Calculations on the etch step (*Si)2(*SiF)Si• + C2F6(g) → (*Si)2(*SiF)SiF + CF3(CF2)(g) (the dangling bond taking F from C2F6) on Si(100) 2×1 with both atoms of every dimer bearing one F (lateral cell area of 1.18 nm²) with transition-state theory on rev-vdW-DF2//r2SCAN+rVV10 (remark: r2SCAN+rVV10 missed its lab check on barriers; its electronic state is in doubt; semilocal DFT tends to lower or remove radicals' barriers) yield a log10 of the reaction rate per free site (s⁻¹) from the gas at 1 Torr and 25 °C of -9.0, a log10 of the reaction rate per free site (s⁻¹) from the gas at 1 Torr and 250 °C of -4.2, a log10 of the reaction rate per free site (s⁻¹) from the gas at 1 Torr and 600 °C of -1.4, a common logarithm of the elementary-step rate constant in s⁻¹ at 25 °C, referenced to the adsorbed state of -0.9 and a common logarithm of the elementary-step rate constant in s⁻¹ at 250 °C, referenced to the adsorbed state of 5.1.
With transition-state theory on HSE06-D3(BJ)//r2SCAN+rVV10, we obtain for the etch step (*O)SiF3 + CF2(g) → SiF3-CF2-*O (CF2 inserting into the Si-O back bond; once the site has reacted with 1 HF) on α-quartz SiO2(0001) with 9.7 F per nm² (1.44 nm² cell) (remark: r2SCAN+rVV10 missed its lab check on barriers) a log10 of the reaction rate per free site in s⁻¹ from the gas phase at 1 Torr and 25 °C of -19.3, a log10 of the reaction rate per free site in s⁻¹ from the gas phase at 1 Torr and 250 °C of -10.9, a log10 of the reaction rate per free site in s⁻¹ from the gas phase at 1 Torr and 600 °C of -6.3, a decadic logarithm of the barrier-crossing rate constant in s⁻¹ from the adsorbed state at 25 °C of -11.8 and a decadic logarithm of the barrier-crossing rate constant in s⁻¹ from the adsorbed state at 250 °C of -2.5.